Computed values

DFT-r2SCAN run on Co3Pt2Pd2Ni [P-4m2] finished: a-axis length = 3.827 Å, unit-cell edge length c = 7.230 Å, ρ = 13.15 g/cc, average nearest-neighbor distance ⟨d_NN⟩ = 2.627 Å